SevenNet-l3i5+D3(BJ) (machine-learned potential) run on Ba4SrAu2O8 (I4/mmm) finished: bulk modulus = 78 GPa
HSE run on In4GaB2As7 (Imm2), neutral In-site vacancy (site 1 of 2), 28-atom cell, from the pure elements (remark: doubtful: it includes the strain energy of another functional's geometry) finished: defect formation energy = 3.1 eV
HSE06+D3(BJ) run on Au2Cl3F (C2) (remark: doubtful: the cell and its end members may not have kept one structure) finished: energy of mixing from AuF2 and AuCl2 in the Cmce structure = -34.91 meV/atom
HSE run on CoI3 (R-3), free-standing 2D crystal, 1 layer finished: ionization potential = 6.1 eV
rVV10 run on WTiMo2S8 (P3m1), neutral S-site vacancy (site 7 of 8), 36-atom cell finished: density of states within about 0.4 eV of the Fermi level = 0.232 states/eV per atom
GGA-PBEsol run on MgLa2Zn3Al4 (P-4m2), neutral Mg on the La site, 30-atom cell, from the pure elements finished: defect formation energy = 2.7 eV
rVV10 run on Hf3Ti2S2Se8 (C2/m), neutral S-on-Se antisite (site 3 of 4), 45-atom cell finished: density of states within about 0.4 eV of the Fermi level = 0.238 states/eV per atom
GGA-PBEsol run on Sc3P2 (Pnma), (010) face, 3.7 Å film finished: surface energy = 1.7 J/m²
r²SCAN run on Mg7BiTe8 (P-4m2), far pair finished: shortest distance between the two Bi atoms = 6.589 Å
LDA run on Cd2ZnSeTe2 (Cm), (010) face, 6.6 Å film (remark: doubtful: it includes the strain energy of another functional's geometry) finished: surface energy = 0.5 J/m²
GGA-PBEsol run on Sr2PdAg3Zn4 (P-4m2) finished: density of states within about 0.4 eV of the Fermi level = 0.474 states/eV per atom
GGA-PBEsol run on NbMnFeAl (F-43m), neutral Al on the Nb site, 32-atom cell finished: density of states within about 0.4 eV of the Fermi level = 0.931 states/eV per atom, spin polarisation near the Fermi level = -55.40 %, net spin moment of the cell = 9.822 μB, largest spin moment on one atom = 1.506 μB
r²SCAN run on CsZnInP2 (C2/m), (010) face, 8.3 Å film finished: electron affinity = 2.9 eV
r2SCAN+D4 run on CsRb3Cu2As2 (Pm), neutral Cs on the Rb site (next to 4 As, 2 Cs, 4 Cu and 4 Rb), 32-atom cell, from the pure elements finished: defect formation energy = -0.1 eV
r2SCAN+rVV10 run on 2H-NbSe2 (P63/mmc), Ti incorporated on the Nb sublattice, 1 in 8 finished: lattice constant c = 12.99 Å, mean distance from the doped site to its 6 nearest neighbours = 2.581 Å
LDA run on RhGaSe3 (P21/m) finished: mean electron mass = 0.53 electron masses
BEEF-vdW run on Ti5Si (R32), (10-10) face, 5.7 Å film finished: theoretical band gap = 0.0 eV
TASK run on Cs2TlTiCl6 (R-3), neutral Cl-site vacancy, 30-atom cell finished: net spin moment of the cell = 4 μB, largest spin moment on one atom = 1.404 μB
MACE-MPA-0 (machine-learned potential) run on Ti4GeSi (P4/mcc), (101) surface, 5.8 Å film finished: surface energy = 1.8 J/m²
GGA-PBEsol run on Ta4CuGa (P4/mcc), Nb incorporated on the Ta sublattice, 1 in 16 finished: density of states within about 0.4 eV of the Fermi level = 0.737 states/eV per atom
r²SCAN run on ScCr2Te4 (C2/m), (001) surface, 18.4 Å film finished: work function = 5.1 eV
PBEsol+D3 run on In4AlP2Sb3 (C2), (100) surface, 4.9 Å film (remark: doubtful: it includes the strain energy of another functional's geometry) finished: surface energy = 0.9 J/m²
r²SCAN run on CaIr4Si2 (P42/mnm) finished: energy of formation = -0.7 eV per atom
HSE run on ZrPS (P4/nmm), (100) surface, 7.1 Å film (remark: doubtful: this k-mesh is coarse for a metal) finished: ionization potential = 4.9 eV